DFT results

crystal; system; theory; remark; result
hybrid organosilica glass (SiCOH) with CH2 substituted for one in four bridging oxygens (simulation cell Si32C16O48H32); reaction Si-O + CH3OH → Si-OCH3 + H-O of one molecule with one Si-O bond, averaged over 3 representative bonds; r2SCAN+rVV10; "barely checked against measurements; the glass is a bond-switching model; probably about 0.2 eV too low, to judge by coupled cluster on molecules; a higher saddle may lie on the way; at some sites a higher saddle may lie on the way"; "TS energy (relative to the isolated molecule and bare glass) 1.74 eV; activation energy relative to the molecule's lowest-energy state next to the bond 2.37 eV"
gaseous Pt(C2Me2)(CO)2; name: (2-butyne)dicarbonylplatinum; ωB97M-V without VV10//ωB97X-D3(BJ); not checked against measurements; electronic contribution to the mean static polarizability 17.1 Å^3